Computed values

Within CHGNet 0.3.0 (machine-learned potential), TiSe (#187) (remark: without LO-TO splitting) is found to have a highest zone-center phonon frequency of 212 cm⁻¹.
Sc3CoIn2 (P4/mmm) (+2.4% biaxial strain in the (110) plane, other dimensions held) was studied in PET-OMat-S (machine-learned potential) (remark: without LO-TO splitting), where its highest zone-center phonon frequency equals 256 cm⁻¹.
Within PET-OMat-S (machine-learned potential), Sn₆SiC (#156) (remark: without LO-TO splitting) is found to have a highest zone-center phonon frequency of 494 cm⁻¹.
Within MACE-MPA-0 (machine-learned potential), HfPdCu₄ (#216) (remark: without LO-TO splitting) is found to have a highest zone-center phonon frequency of 300 cm⁻¹.